First-principles data

Mg2GeO4 [Pnma], (100) surface by r2SCAN+rVV10 → surface energy σ 1.31 J m-2
bismuth scandium oxide BiScO4 [P2/c, No. 13], (110) surface plane by r2SCAN → surface energy σ 1.03 J m-2
bismuth nickelate (BiNiO3) [P2_1/c, No. 14], (001) surface plane by r2SCAN → surface energy σ 0.88 J m-2
potassium manganese chromium sulfide K2MnCr2S6 [Cm, No. 8], (001) surface plane by r2SCAN → surface energy σ 0.37 J m-2
sodium strontium tantalum oxide Na3Sr2TaO6 [C2/m, No. 12], (131) surface plane by r2SCAN → surface energy σ 0.63 J m-2
lithium ruthenium silicide LiRu2Si [Fm-3m, No. 225], (311) surface plane by r2SCAN → surface energy σ 1.94 J m-2
Al5Sb3Te3 [Pmm2, No. 25], (121) surface plane by r2SCAN → surface energy σ 0.56 J m-2
bismuth scandium telluride BiSc4Te3 [I4/mmm, No. 139], (001) surface plane by r2SCAN+rVV10 → surface energy σ 0.52 J m-2
AgAsO3 [R-3, No. 148], (0001) surface plane by r2SCAN → surface energy σ 0.54 J m-2
Zr3Cu4Si2 [P-62m], (30-31) surface by r2SCAN → surface energy σ 2.12 J m-2
tungsten nickel boride W2NiB2 [Immm, No. 71], (121) surface plane, spin polarization neglected by r2SCAN → surface energy σ 3.32 J m-2
Ca-Mg-Bi compound CaMg3Bi3 [R3c, No. 161], (10-11) surface plane by r2SCAN → surface energy σ 0.35 J m-2
Ba3PbCl4F4 [P4mm, No. 99], (110) surface plane by r2SCAN+rVV10 → surface energy σ 0.74 J m-2
nickel indium germanide Ni3InGe2 [P6/mmm, No. 191], (30-31) surface plane, spin polarization neglected by r2SCAN → surface energy σ 1.37 J m-2
Ti4CO [I-4m2], (105) surface by r2SCAN → surface energy σ 2.51 J m-2
SrTi(AsO4)2 [C2/m, No. 12], (201) surface plane by r2SCAN → surface energy σ 0.72 J m-2